DFT results

crystal, system, functional, remark, result
methylated amorphous SiO₂ with 2.8 × 10¹⁴ Si-CH₃/cm² and 1.4 × 10¹⁴ OH/cm² (SiOCH model), "bis(ethylcyclopentadienyl)ruthenium adsorbed on a full inhibitor layer of butylphosphonic acid (bound by BuPO3H2 + OH* → PC4H10O3* + H2O; 0.7 per nm²), 1.45 nm² cell, gas at 10 Pa", transition-state theory on rev-vdW-DF2//r²SCAN+rVV10, not checked against measurements; one patch of a glass that a learned potential made; the slab may have a lower form; with estimated vibrations, "log10 of the equilibrium fractional coverage by the intact molecule at 250 °C, ignoring reactions -7.2"
bare ruthenium(0001), "butanal adsorbed, 1.01 nm² cell, gas at 10 Pa", transition-state theory on optB88-vdW//r²SCAN+rVV10, not checked against measurements, "log10 of the equilibrium fractional coverage by the intact molecule at 250 °C, ignoring reactions -1.6"
amorphous Si₃N₄ surface with 4.3 NH₂ nm⁻² and 4.3 NH nm⁻², "(cyclopentadienyl)tris(dimethylamido)hafnium adsorbed on a full inhibitor layer of pivalic acid (bound by tBuCOOH + NH2* → C5H9O2* + NH3; 3.4 per nm²), less one molecule per cell,, 1.16 nm² cell, gas at 10 Pa", transition-state theory on rev-vdW-DF2//r²SCAN+rVV10, not checked against measurements; one patch of a glass that a learned potential made; the slab has a lower form; with estimated vibrations, "log10 of the equilibrium fractional coverage by the intact molecule at 250 °C, ignoring reactions -8.8"
bare tungsten(110), "MoCl5 adsorbed on a full inhibitor layer of 1-hexene (bound by BuCHCH2 → C6H11* + ½ H2; 3.4 per nm²), 1.48 nm² cell, gas at 10 Pa", transition-state theory on r²SCAN+rVV10, "not checked against measurements; it binds more strongly between the inhibitors; the adsorbed precursor is ionized, so this holds only at about one per cell; with estimated vibrations", "log10 of the equilibrium fractional coverage by the intact molecule at 400 °C, ignoring reactions 0.0"